| Crystal | System | Theory | Remark | Optical permittivity normal to (0001) |
|---|---|---|---|---|
| bulk wurtzite Al0.86B0.14N | ordered alloy with zigzag chains of the rarer cation, stress-free | PBEsol on r2SCAN+rVV10 geometries | not checked against measurements | 4.79 |